First-principles data

compound & space group & method & remark & ΔH$_f$ [eV atom⁻¹] \\
\hline
CuInSn$_2$O$_6$ & R3 & BEEF-vdW & - & -1.39 \\
Cs2TlInCl4 & P2/m & HSE06 & - & -1.51 \\
AuInSn$_2$ & P4mm & HSE06 & - & 0.02 \\
Mg$_3$Zn$_3$HfO$_8$ & C2/m & PBEsol & - & -2.25 \\
MoTa$_2$NbC$_4$ & P4/mmm & SevenNet-l3i5 (machine-learned potential) & - & -0.42 \\
Na$_2$KPS$_4$ & I$\bar{4}$2m & PBEsol & - & -0.94 \\
CsIrS2 & P-3m1 & r2SCAN+SOC & - & -0.81 \\
Ca2IrCuN2 & Pmmm & PET-OMat-S (machine-learned potential) & - & -0.62 \\
BaCe$_2$Se$_3$ & P$\bar{3}$m1 & r2SCAN & doubtful & -2.16 \\
TaSbO$_5$ & P4/n & SevenNet-0 (machine-learned potential) & - & -2.02 \\
TiRuAl$_4$ & Amm2 & PBEsol & - & -0.44 \\
NbMoSi$_4$C$_6$ & Pmm2 & r2SCAN & - & -0.05 \\
SrMg$_2$PAs & P3m1 & HSE06 & - & -1.09 \\
VHfS3Se & P3m1 & HSE06 & doubtful: it includes the strain energy of another functional's geometry & -1.31 \\
RuAg$_3$ & P$\bar{6}$m2 & SevenNet-0 (machine-learned potential) & - & 0.31 \\
BaSrCu2S2F2 & P4mm & BEEF-vdW & - & -2.16 \\
GaAlPSb & Pmm2 & HSE06 & doubtful: it includes the strain energy of another functional's geometry & -0.37 \\
CdHg$_2$SeTe$_2$ & I$\bar{4}$m2 & r2SCAN & - & -0.32 \\
ZnCd$_2$Se$_3$ & I2$_1$2$_1$2$_1$ & HSE06 & - & -0.66 \\
Au$_2$Ag$_3$ & C2/m & HSE06 & - & -0.05 \\
Zn$_2$ScAl$_3$O$_8$ & R$\bar{3}$m & PBEsol & - & -2.73 \\
Zn$_7$S$_6$Se & R3m & PET-OMAD-S+D3(BJ) (machine-learned potential) & - & -0.83 \\
EuNi$_3$ & R$\bar{3}$m & r2SCAN & - & -0.10 \\
Al$_3$GaGeSb$_2$Te & Cm & MACE-MPA-0 (machine-learned potential) & - & -0.16 \\